Simulation summary

Formula & System & Method & Magnetic moment [μB/atom] \\
\hline
antiperovskite Gd3AlC & -1.2% (001) biaxial strain & HSEsol & 4.24 \\